DFT (r2SCAN) gives Ti2B3 [Cmcm] an energy of formation of -1.03 eV/atom. DFT (r2SCAN) gives the (301) surface plane of NbRh4Pt4 [I4/mmm] a work function of 5.14 eV. r²SCAN+U gives NiTiTeO6 [R3] (remark: the magnetic order is undecided) a largest atomic moment of 1.67 μB, a magnetisation of 0.00 T and a lead of parallel spins over the best other order of 0.0 meV per magnetic atom. DFT (r2SCAN) gives the (103) surface of Mn3FeAl4 [P4/mmm] a work function of 4.46 eV. r²SCAN+rVV10 gives Cs2ZnTe2 [Ibam] an energy given off on taking up O2 of 4.68 eV per molecule and a mass that the first step takes up as O2 of 2.7 %. DFT (r2SCAN) predicts that Fe5Pd7 [C2/m] has a bulk modulus of 176 GPa. DFT (r2SCAN) gives Sr2OI2 [Ibam] a density of 4.60 g/cm³, an energy above competing phases of -18 meV/atom and a cohesive energy of 4.19 eV/atom. DFT (PBEsol) predicts that the (001) surface of Zr2ReIn [P4/mmm] has a surface energy of 1.38 J/m2.